Y3Pd2Al in P4/mmm was studied in PET-OMAD-S (machine-learned potential), where its enthalpy of formation equals -0.7 eV/atom.
a (001)-oriented orthorhombic TiTaB<sub>3</sub> surface in Cmcm, orthorhombic (t<sub>film</sub> = 10.7 Å) was studied in r2SCAN, where its nearest-neighbor distance averaged over all atoms equals 1.989 angstrom, its z<sub>max</sub> − z<sub>min</sub> of the slab's atomic positions equals 9.239 angstrom and its shortest interatomic distance equals 1.718 angstrom.
monoclinic Sr<sub>4</sub>Mg<sub>2</sub>BiP<sub>3</sub> in Cm, monoclinic was studied in PET-OMat-S (machine-learned potential), where its cell volume per atom equals 29 Å3/atom.
A substitutional Mg impurity at the vanadium site (Mg<sub>V</sub>) in palmierite-type Ba<sub>3</sub>V<sub>2</sub>O<sub>8</sub> (1 out of 4) was studied in HSE06, where its unit-cell parameter a equals 5.901 angstrom, its lattice parameter c equals 21.47 angstrom, its ⟨d⟩ from the doped site to its 4 NNs equals 1.955 angstrom and its change in cell volume per atom equals 2.498 %.
Within HSE06, tetragonal LaRuIrP<sub>2</sub> in P4/nmm, tetragonal is found to have a calculated VBM–CBM gap of 0.0 eV.
A substitutional Rb impurity at the Cs site (Rb<sub>Cs</sub>) in cubic Cs<sub>2</sub>NaWF<sub>6</sub> in Fm-3m, cubic (1 out of 6) was studied in r2SCAN+SOC (remark: doubtful: the average over energy may be far from the value at the Fermi level itself, and can even change the other way), where its N(E) within ~0.4 eV of E<sub>F</sub> equals 0.625 states/eV per atom.
monoclinic CaBiBS<sub>4</sub> in C2/m, monoclinic was studied in r2SCAN+D3(BJ), where its enthalpy of formation equals -1.1 eV/atom.
a (010)-oriented monoclinic Ag<sub>2</sub>HgGeS<sub>3</sub>Se surface in Cm, monoclinic (t<sub>film</sub> = 15.9 Å) was studied in PBEsol, where its specific surface energy equals 0.3 J/m^2.